{"compound": "ScIr₃H", "space_group": "Pm3̄m, no. 221", "method": "DFT (r2SCAN)", "formation energy [eV per atom]": -0.49}
{"compound": "Nb15Si4N21", "space_group": "P-6m2", "method": "DFT (r2SCAN)", "formation energy [eV per atom]": -1.28}
{"compound": "Au₆Sn₇Si₃P₁₂", "space_group": "C2, no. 5", "method": "r²SCAN+rVV10", "formation energy [eV per atom]": -0.10}
{"compound": "CaTa₂NbON₅", "space_group": "P3₁, no. 144", "method": "hybrid DFT (HSE06)", "formation energy [eV per atom]": -1.39}
{"compound": "RhSBr", "space_group": "Pmmn, no. 59", "method": "rev-vdW-DF2", "formation energy [eV per atom]": -0.48}
{"compound": "WSi₂", "space_group": "Cccm, no. 66", "system": "no spin", "method": "DFT (r2SCAN)", "formation energy [eV per atom]": -0.29, "measured": "WSi2 (I4/mmm): formation enthalpy -91.8 kJ/mol"}
{"compound": "Pt₂In₂As", "space_group": "P3m1, no. 156", "method": "DFT (r2SCAN)", "formation energy [eV per atom]": -0.36}
{"compound": "Ag₂S₃", "space_group": "Fdd2, no. 43", "method": "r²SCAN+rVV10", "formation energy [eV per atom]": 0.02}
{"compound": "PoO₂", "space_group": "Pbca, no. 61", "method": "HSE06+D3", "formation energy [eV per atom]": -0.96, "measured": "PoO2 (Fm-3m): formation enthalpy -60 kcal/mol, or -0.867 eV/atom (298 K)"}
{"compound": "GdScRuB₆", "space_group": "Pbam, no. 55", "method": "DFT (r2SCAN)", "formation energy [eV per atom]": -0.81}
{"compound": "AsP", "space_group": "R3m, no. 160", "method": "optB86b-vdW", "formation energy [eV per atom]": 0.05}
{"compound": "Nb₂Be₃Si", "space_group": "R3̄m, no. 166", "method": "DFT (r2SCAN)", "formation energy [eV per atom]": -0.48}
{"compound": "Al₂SiO₅", "space_group": "I4₁/amd, no. 141", "method": "DFT (PBEsol)", "formation energy [eV per atom]": -2.99, "measured": "Al2SiO5 (sillimanite, Pnma): formation enthalpy -2573.6 kJ/mol (298.15 K)"}
{"compound": "AgZn₂GaO₄", "space_group": "I4̄2m, no. 121", "method": "DFT (r2SCAN)", "formation energy [eV per atom]": -1.44}
{"compound": "Pd2P3S", "space_group": "C2/c", "method": "r²SCAN+rVV10", "formation energy [eV per atom]": -0.49}
{"compound": "B₂O₃", "space_group": "Cc, no. 9", "method": "DFT (r2SCAN)", "formation energy [eV per atom]": -2.43, "measured": "B2O3 (phase not stated): formation enthalpy -1273.5 kJ/mol, or -2.6398 eV/atom (298.15 K)"}